DFT results

K2Li2TiSe4 in C222, +1.5% shear strain between [100] and [001]
functional: r²SCAN
avg. NN distance r$_{NN}$: 2.668 Å
minimum distance from K to its nearest neighbors: 3.491 Å
distance from potassium to the furthest atom in its first coordination sphere: 3.981 Å